PbSe2 (space group I4/mcm), V substituting for Pb, 25% V
functional: rSCAN
remark: doubtful: the moment doesn't fit the electron count, so bands are partly filled on this k-mesh
net spin moment of the cell: 2.8 μB
largest spin moment on one atom: 2.400 μB

NaBTiO$_{4}$ (space group I$\bar{4}$, tetragonal), Zn atom occupying a B lattice site, 1 out of 5
functional: DFT (r2SCAN)
net spin moment of the cell: 1 μB
largest spin moment on one atom: 0.070 μB

Fe$_{25}$Ir$_{2}$ (space group Immm, orthorhombic), near configuration
functional: DFT (r2SCAN)
remark: doubtful
net spin moment of the cell: 67.49 μB

FrRb$_{2}$TaTe$_{4}$ (space group I$\bar{4}$2m, tetragonal), neutral Ta-site vacancy, supercell of 32 atoms
functional: r²SCAN+D3(BJ)-ATM
net spin moment of the cell: 3 μB
largest spin moment on one atom: 0.481 μB

MoWO6 (space group P4mm), neutral Mo vacancy, 32-atom cell
functional: HSEsol
remark: doubtful
net spin moment of the cell: 0.000 μB

Sr$_{2}$MgPoO$_{6}$ (space group C2/m, monoclinic), Br atom occupying a Po lattice site, 1 out of 4
functional: DFT (r2SCAN)
net spin moment of the cell: 1 μB
largest spin moment on one atom: 0.133 μB

BaMgAsH (space group P4/nmm, tetragonal), neutral H self-interstitial, supercell of 32 atoms
functional: TASK
net spin moment of the cell: 1 μB
largest spin moment on one atom: 0.196 μB

Cs$_{2}$CdS$_{2}$ (space group Ibam, orthorhombic), neutral Cd-site vacancy, supercell of 50 atoms
functional: r²SCAN+D4
net spin moment of the cell: 2 μB
largest spin moment on one atom: 0.273 μB